Simulation summary

At the HSE06 on r²SCAN geometries level, a Zn atom (bonded to 4 O; 3.62 Å from the defect) at interstitial H (charge +1; as a hydroxyl; nearest metals Ga at 2.5 Å, Ga at 2.5 Å, Zn at 2.6 Å, In at 2.7 Å and In at 2.7 Å) in amorphous mixed oxide of indium, gallium and zinc in the atomic proportions 2:1:2 (remark: such values missed their lab check; a learned potential made the glass; includes a lasting rearrangement of the glass) shows a ⁶⁷Zn NMR quadrupolar coupling parameter C_Q of 25.9 MHz.
According to LAK on r²SCAN geometries, a Zn atom (with a share of the trapped electrons; neighbours O at 1.96, 2.01 and 2.10 Å; nearest metal In at 2.75 Å; 1.94 Å from the defect) at an O vacancy with one H 4.3 Å away (charge -1; as H on metal; the missing O was bonded to 2 In and 2 Zn; the metals nearest to the vacant site are In at 1.7 Å, Zn at 1.9 Å, Zn at 2.0 Å, Zn at 2.6 Å and Zn at 3.3 Å) in amorphous mixed oxide of indium, gallium and zinc in the atomic proportions 1:1:2 (remark: such values missed their lab check; a learned potential made the glass; it may ionize in a larger cell; metals trap two of the electrons, and in HSE06 such forms are almost never as stable as charge +1; includes a lasting rearrangement of the glass) has a ⁶⁷Zn NMR quadrupolar coupling parameter C_Q of 14.1 MHz and a quadrupolar asymmetry of 0.69.
According to HSE06 on r²SCAN geometries, a Zn atom (bonded to 4 O at 1.90 to 2.12 Å) in non-crystalline Ga-Zn oxide of metal composition Ga:Zn = 2:1 (melt-quench model no. 3, without defects) (remark: such values missed their lab check; a learned potential made the glass) has a ⁶⁷Zn NMR quadrupolar coupling parameter C_Q of 30.3 MHz.
According to r²SCAN, a Zn atom (bonded to 4 O; 3.83 Å from the defect) at interstitial H (charge -1; as H on metal; nearest metals Zn at 1.7 Å, Zn at 1.8 Å, Zn at 2.8 Å, Zn at 3.3 Å and Zn at 3.4 Å) in non-crystalline Ga-Zn oxide of metal composition Ga:Zn = 1:5 (remark: such values missed their lab check; a learned potential made the glass; usually not the lowest form at this charge; the sign means little, as η is near 1) has a ⁶⁷Zn NMR quadrupolar coupling parameter C_Q of 25.6 MHz and a quadrupolar asymmetry of 0.99.
At the HSE06 on r²SCAN geometries level, a Zn atom (with a share of the trapped electrons; neighbours O at 1.93, 2.13 and 2.21 Å; nearest metal Ga at 2.39 Å; 1.84 Å from the defect) at an O vacancy (charge 0; the missing O was bonded to 2 Ga and 1 Zn; nearest metals Ga at 1.4 Å, Zn at 1.8 Å, Ga at 2.0 Å, Zn at 3.1 Å and Zn at 3.2 Å) in non-crystalline Ga-Zn oxide of metal composition Ga:Zn = 1:1 (remark: such values missed their lab check; a learned potential made the glass) shows a ⁶⁷Zn NMR quadrupolar coupling parameter C_Q of 25.8 MHz and a quadrupolar asymmetry of 0.77.
According to HSE06 on r²SCAN geometries, a Zn atom (neighbours O at 1.97, 1.98 and 2.01 Å; H at 1.64 Å; nearest metal Zn at 2.93 Å; 1.64 Å from the defect) at an O vacancy holding one H (charge -1; as H on metal; the missing O was bonded to 2 In and 2 Zn; nearest metals Zn at 1.8 Å, Zn at 2.0 Å, In at 2.3 Å, In at 2.7 Å and Zn at 3.4 Å) in non-crystalline In-Zn oxide of metal composition In:Zn = 1:5 (remark: such values missed their lab check; a learned potential made the glass; it may ionize in a larger cell; metals trap two of the electrons, and in HSE06 such forms are almost never as stable as charge +1) has a ⁶⁷Zn NMR quadrupolar coupling parameter C_Q of -9.3 MHz and a quadrupolar asymmetry of 0.35.
At the HSE06 on r²SCAN geometries level, a Zn atom (bonded to 4 O at 1.91 to 2.33 Å) in amorphous mixed oxide of indium, gallium and zinc in the atomic proportions 1:3:6 (melt-quench model no. 7, without defects) (remark: such values missed their lab check; a learned potential made the glass) shows a ⁶⁷Zn NMR quadrupolar coupling parameter C_Q of 33.8 MHz.
According to LAK on r²SCAN geometries, a Zn atom (neighbours O at 1.86, 1.87 and 1.95 Å; nearest metal Zn at 2.56 Å; 2.09 Å from the defect) at an O vacancy (charge +2; the missing O was bonded to 1 In and 2 Zn; nearest metals Zn at 2.1 Å, Zn at 2.1 Å, In at 2.5 Å, In at 3.4 Å and Zn at 3.5 Å) in non-crystalline In-Zn oxide of metal composition In:Zn = 1:1 (remark: such values missed their lab check; a learned potential made the glass) has a ⁶⁷Zn NMR quadrupolar coupling parameter C_Q of 49.3 MHz and a quadrupolar asymmetry of 0.45.
According to HSE06 on r²SCAN geometries, a Zn atom (neighbours O at 1.89, 1.98 and 1.99 Å; nearest metal Zn at 2.72 Å; 2.09 Å from the defect) at an O vacancy (charge +2; the missing O was bonded to 1 Ga and 3 Zn; nearest metals Zn at 2.1 Å, Ga at 2.3 Å, Zn at 2.5 Å, Zn at 2.7 Å and Zn at 2.9 Å) in non-crystalline Ga-Zn oxide of metal composition Ga:Zn = 1:2 (remark: such values missed their lab check; a learned potential made the glass; includes a lasting rearrangement of the glass) has a ⁶⁷Zn NMR quadrupolar coupling parameter C_Q of 39.9 MHz and a quadrupolar asymmetry of 0.64.
At the LAK on r²SCAN geometries level, a Zn atom (bonded to 4 O; 2.33 Å from the defect) at interstitial H (charge +1; as a hydroxyl; nearest metals Zn at 2.3 Å, Zn at 2.5 Å, Zn at 2.5 Å, Zn at 2.5 Å and In at 2.6 Å) in non-crystalline In-Zn oxide of metal composition In:Zn = 1:3 (remark: such values missed their lab check; a learned potential made the glass) shows a ⁶⁷Zn NMR quadrupolar coupling parameter C_Q of 19.2 MHz.
At the HSE06 on r²SCAN geometries level, a Zn atom (bonded to 4 O at 1.90 to 2.00 Å) in amorphous In-Ga-Zn oxide (In:Ga:Zn = 5:1:6) (defect-free, quenched sample 6) (remark: such values missed their lab check; a learned potential made the glass) shows a ⁶⁷Zn NMR quadrupolar coupling parameter C_Q of -13.4 MHz.
At the r²SCAN level, a Zn atom (bonded to 5 O; 2.85 Å from the defect) at interstitial H (charge +1; as a hydroxyl; nearest metals In at 2.3 Å, In at 2.5 Å, In at 2.6 Å, Zn at 2.7 Å and In at 2.8 Å) in amorphous mixed oxide of indium, gallium and zinc in the atomic proportions 3:2:1 (remark: such values missed their lab check; a learned potential made the glass) shows a ⁶⁷Zn NMR quadrupolar coupling parameter C_Q of -26.9 MHz and a quadrupolar asymmetry of 0.51.